Computed values

## Ag2 cluster on H-terminated Si(111) (one H per top Si atom), lowest flat-lying form
r2SCAN+rVV10 results
smallest Ag-Ag separation within the cluster: 2.60 Å
distance to the nearest surface H atom: 2.04 Å
net atomic charge summed over the cluster, Bader method: 0.07 e
net Hirshfeld spin moment of the cluster: 0.0 Bohr magnetons
E$_{adh}$, frozen free-cluster reference (positive = bound): 0.72 eV